amorphous In-Ga oxide (In:Ga = 1:1), Ga atom (bonded to 4 O; 3.43 Å from the defect) at an O vacancy holding two H (charge 0; as two H on metals; the missing O was bonded to 1 In and 2 Ga; nearest metals Ga at 1.9 Å, Ga at 2.0 Å, In at 2.2 Å, In at 3.5 Å and Ga at 3.7 Å); HSE06 on r2SCAN geometries (remark: such values missed their lab check; a learned potential made the glass); ⁷¹Ga C_Q: -15.2 MHz
InGaZnO4 (amorphous, low density, 5.53 g/cm³), Ga atom (bonded to 4 O at 1.83 to 1.87 Å), defect-free, quenched sample 8; r2SCAN (remark: such values missed their lab check; a learned potential made the glass); ⁷¹Ga C_Q: -14.5 MHz; asymmetry parameter η of the electric field gradient tensor: 0.84
glassy Ga2O3, Ga atom (bonded to 4 O at 1.82 to 1.90 Å) (the lower in coupling of 2 such), defect-free, quenched sample 1; r2SCAN with semicore states (remark: such values missed their lab check; a learned potential made the glass); ⁷¹Ga C_Q: 18.7 MHz
non-crystalline In–Ga–Zn oxide with [In]:[Ga]:[Zn] = 2:2:1, Ga atom (bonded to 5 O at 1.90 to 2.06 Å), defect-free, quenched sample 3; HSE06 on r2SCAN geometries (remark: such values missed their lab check; a learned potential made the glass); ⁷¹Ga C_Q: -10.2 MHz